First-principles data

CeSI (space group Pbca)
functional: r2SCAN+rVV10
electron DOS effective mass: 22 mₑ
300 K effective density of conduction-band states N<sub>C</sub>: 2.6e+21 cm^-3
E(next same-spin CB) − E(lowest CB): 0.00 eV
exchange splitting between the conduction band minima of the two spin channels: 0.40 eV
hole mass: 44 mₑ
m<sub>h</sub>* (DOS): 9.9 mₑ

Ba<sub>2</sub>GeSb<sub>2</sub> (space group No. 12)
functional: r2SCAN+rVV10
solar absorptivity of the opaque material: 58 %
visible light transmission (VLT) through a 10 nm film: 29 %
width of the energy range where the principal components of Re ε differ in sign: 0.00 eV
average imaginary part of the interband relative permittivity (800–2500 nm): 8.8